Computed values

Within HSE06, monoclinic Au2Br3ILi6 (space group C2) (remark: doubtful: it includes the strain energy of another functional's geometry) is found to have a heat of formation of -1.10 eV per atom.

Within PBEsol, monoclinic Ge2O7SnZr (space group C2) is found to have a heat of formation of -2.08 eV per atom.